[DD-r2SCANH] Zn₂CdMg₂Se₅ (P1), neutral vacancy on the Se sublattice (next to 4 Mg), periodic cell with 30 atoms: calculated max. energy gap near EF = 2.427 eV, calculated energy separation between the highest filled and lowest empty states = 2.427 eV
[r²SCAN] In5GaP4Sb2 (Cm): lattice constant a = 15.91 Å, lattice parameter b = 4.249 Å, c = 10.20 Å